We ran WC on the (112̄0) WMoC surface (P3m1) (7.6 Å slab) and found that its electron work function is 3.96 eV.

We ran PBEsol on the (100) VNbO₄ surface (I4̄m2) (7.7 Å slab) and found that its electron work function is 4.41 eV.

When the (110) HfZrNbN₃ surface (I4mm) (4.5 Å slab) is calculated with PBE, the electron work function is 2.79 eV.

When the (001) ordered RuGe₀.₅Si₀.₅ surface (P2₁) (14.3 Å slab) is calculated with PBE, the electron work function is 4.53 eV.

We ran PBE on the (110) Heusler TiAlRu₂ surface (6.4 Å slab) and found that its electron work function is 4.61 eV.

When the (111) L12 MgAg₃ surface (9.4 Å slab) is calculated with PBEsol (remark: doubtful), the electron work function is 4.39 eV.

We ran LDA on the (001) rock-salt indium(III) nitride surface (7.0 Å slab) and found that its electron work function is 4.62 eV.

When the (010) TiTaAl₄ surface (Amm2) (7.8 Å slab) is calculated with PBE, the electron work function is 4.34 eV.

We ran LDA on the (100) RuPd₂NiGe₂ surface (P4/nmm) (7.3 Å slab) and found that its electron work function is 4.96 eV.

When an isolated sheet of BC₈ (distant dopant pair) is calculated with RPBE (remark: doubtful), the electron work function is 5.37 eV.

When the (100) surface of MgCu2SnSe4 (C2/m) (12.6 Å film) is calculated with PBE+D3(BJ), the electron work function is 5.41 eV.

When the (100) La₂Sb surface (I4/mmm) (4.7 Å slab) is calculated with PBE, the electron work function is 2.73 eV.

When a slab cut parallel to the (112̄0) plane of PtCu (thickness ≈ 10 Å, indexed as {110} in the underlying cubic cell, Ni substituted for the outermost Cu) is calculated with r2SCAN, the electron work function is 4.78 eV.

We ran PBE+D4 on the (112̄0) CuZnSSe surface (P3m1) (7.6 Å slab) and found that its electron work function is 5.71 eV.

We ran PBEsol on the (110) AuCu₂Al surface (Pmmm) (4.4 Å slab) and found that its electron work function is 4.77 eV.

When the (112̄0) WC-type niobium mononitride surface (P6̄m2) (4.4 Å slab) is calculated with PBE, the electron work function is 3.81 eV. Experiment gives NbN (phase not stated) a work function of 3.92 eV.

We ran PBEsol on the (110) surface of VPtNi (Pmmm) (4.3 Å film) and found that its electron work function is 4.96 eV.

We ran PBEsol on the (110) nickel disilicide surface (Fm3̄m) (9.5 Å slab) and found that its electron work function is 4.83 eV. In experiments on NiSi2 (Fm-3m), the work function is 5.03 eV.

When the (001) surface of B20 PtAl (P213) (9.8 Å film) is calculated with PBE, the electron work function is 4.50 eV.

When the (100) surface of RhCuAl4 (I422) (9.0 Å film) is calculated with PBEsol, the electron work function is 4.39 eV.

When the (001) Ru₂Rh surface (C2/c) (10.6 Å slab) is calculated with r2SCAN, the electron work function is 5.14 eV.

When a slab cut parallel to the (100) plane of ordered PtGe₀.₅Si₀.₅ (~8 Å slab cut parallel to the {110} planes of the tetragonal parent structure) is calculated with LDA, the electron work function is 5.13 eV.

We ran PBE on a substitutional P impurity at the Se site (P_Se) in a sheet of BiSbSeTe₂ (substitution level 1/4) and found that its electron work function is 5.11 eV.

We ran LDA on a slab cut parallel to the (100) plane of ThAgPO (with a thickness of about 8 Å, orientation given in the ordered crystal's own axes) and found that its electron work function is 3.53 eV.